First-principles data

Task: estimate the hybrid DFT (HSE06) result for a vacancy of Si next to interstitial H in zinc-blende SiGe (space group F-43m) (an ordered alloy, charge -2, spin 1/2, about Cs symmetry, nucleus: Ge with 3 Si at 2.41 to 2.47 Å and 1 H at 2.69 Å, with the most spin, mean of 2 alike) (remark: the isotropic part lacks core polarization).
Answer: isotropic component of the germanium-73 hyperfine tensor -200 MHz and anisotropic ⁷³Ge hyperfine coupling constant b (A∥ = a + 2b) -8.82 MHz